{"formula": "single oxygen vacancy with an added NH unit near the amorphous HfO2/amorphous In2O3 heterointerface", "case": "1.3 Å into the amorphous In2O3 from interface 1", "xc": "TASK", "remark": "one site in one model; a metastable level in HSE06; the glass itself may hold the carrier; its depth differs with its charge; the same calculation in HSE06 missed its lab check", "transition level above valence band of amorphous In2O3 (+2/+1) [eV]": 1.27}